Formula  Symmetry  Theory  Result
Dy2Tc2O7  Fd-3m  r2SCAN meta-GGA  elastic constant (C11) 338 GPa; elastic constant (C12) 142 GPa; elastic constant (C44) 107 GPa
Mn2Fe5  P-1  r2SCAN meta-GGA  elastic constant (C11) 214 GPa; elastic constant (C12) 67.3 GPa; elastic constant (C13) 77.5 GPa; elastic constant (C22) 183 GPa; elastic constant (C23) 112 GPa; elastic constant (C33) 194 GPa
LaRh5Sb2  Immm  r2SCAN meta-GGA  elastic constant (C44) 38.4 GPa; elastic constant (C55) 85.7 GPa; elastic constant (C66) 41.6 GPa
Ag2Au7Ga2  Immm  r2SCAN meta-GGA  elastic constant (C44) 24.0 GPa; elastic constant (C55) 31.1 GPa; elastic constant (C66) 41.5 GPa
La2Ir9B6  P6/mmm  r2SCAN meta-GGA  elastic constant (C11) 407 GPa; elastic constant (C12) 157 GPa; elastic constant (C13) 146 GPa; elastic constant (C33) 513 GPa; elastic constant (C44) 126 GPa
Ca2HoTaO6  P21/c  r2SCAN meta-GGA  elastic constant (C46) 7.1 GPa
Ni3Ti2Te3O16  Cm  r2SCAN+U  elastic constant (C46) 4.8 GPa
Na2Si3O7  C2/c  r2SCAN meta-GGA  elastic constant (C46) 12.4 GPa
SrHfN2  P4/nmm  r2SCAN meta-GGA  elastic constant (C11) 165 GPa; elastic constant (C12) 135 GPa; elastic constant (C13) 81.3 GPa; elastic constant (C33) 177 GPa; elastic constant (C44) 52.9 GPa; elastic constant (C66) 109 GPa
Ta8NbMo2  C2/m  r2SCAN meta-GGA  elastic constant (C11) 302 GPa; elastic constant (C12) 169 GPa; elastic constant (C13) 164 GPa; elastic constant (C22) 291 GPa; elastic constant (C23) 165 GPa; elastic constant (C33) 306 GPa
HfGe(BO3)2  R-3  r2SCAN meta-GGA  elastic constant (C11) 268 GPa; elastic constant (C12) 92.7 GPa; elastic constant (C13) 89.5 GPa; elastic constant (C33) 142 GPa; elastic constant (C44) 42.1 GPa; elastic constant (C14) 16.7 GPa
CaSeO3  P21  r2SCAN meta-GGA  elastic constant (C11) 17.6 GPa; elastic constant (C12) 14.7 GPa; elastic constant (C13) 12.5 GPa; elastic constant (C22) 92.0 GPa; elastic constant (C23) 16.4 GPa; elastic constant (C33) 58.7 GPa
AgBi4F13  I-4  r2SCAN meta-GGA  elastic constant (C11) 84.1 GPa; elastic constant (C12) 33.6 GPa; elastic constant (C13) 35.2 GPa; elastic constant (C33) 99.5 GPa; elastic constant (C44) 25.4 GPa; elastic constant (C66) 34.1 GPa
C25H25BrO5  P1  r2SCAN+rVV10  elastic constant (C45) -0.1 GPa; elastic constant (C46) 0.2 GPa; elastic constant (C56) -0.1 GPa
Fe2Rh3  I4/mmm  r2SCAN meta-GGA  elastic constant (C11) 327 GPa; elastic constant (C12) 166 GPa; elastic constant (C13) 170 GPa; elastic constant (C33) 304 GPa; elastic constant (C44) 122 GPa; elastic constant (C66) 121 GPa
chromium monogermanide (CrGe)  Amm2  r2SCAN meta-GGA  elastic constant (C44) 56.6 GPa; elastic constant (C55) 73.9 GPa; elastic constant (C66) 72.7 GPa
Y3GaSe2  Immm  r2SCAN meta-GGA  elastic constant (C11) 117 GPa; elastic constant (C12) 21.6 GPa; elastic constant (C13) 68.6 GPa; elastic constant (C22) 181 GPa; elastic constant (C23) 22.2 GPa; elastic constant (C33) 129 GPa
SrLaPt2As2  P-3m1  r2SCAN meta-GGA  elastic constant (C11) 187 GPa; elastic constant (C12) 109 GPa; elastic constant (C13) 41.6 GPa; elastic constant (C33) 120 GPa; elastic constant (C44) 34.0 GPa; elastic constant (C14) -2.5 GPa
Cu4MnSi2S7  C2  r2SCAN meta-GGA  elastic constant (C46) -1.2 GPa
Mg4MnTe4S  I-4  r2SCAN+rVV10  elastic constant (C11) 58.4 GPa; elastic constant (C12) 33.5 GPa; elastic constant (C13) 37.7 GPa; elastic constant (C33) 54.2 GPa; elastic constant (C44) 20.1 GPa; elastic constant (C66) 16.1 GPa
CaMn4O8  C2/m  r2SCAN+U  elastic constant (C46) 3.1 GPa
Ba8AgAs5  I-4  r2SCAN+rVV10  elastic constant (C11) 65.5 GPa; elastic constant (C12) 13.5 GPa; elastic constant (C13) 14.4 GPa; elastic constant (C33) 67.4 GPa; elastic constant (C44) 16.2 GPa; elastic constant (C66) 13.7 GPa
La2Co3IrP4  P-4m2  r2SCAN meta-GGA  elastic constant (C11) 265 GPa; elastic constant (C12) 87.6 GPa; elastic constant (C13) 104 GPa; elastic constant (C33) 244 GPa; elastic constant (C44) 110 GPa; elastic constant (C66) 56.8 GPa
NbGe2  Fddd  r2SCAN meta-GGA  elastic constant (C44) 85.4 GPa; elastic constant (C55) 109 GPa; elastic constant (C66) 110 GPa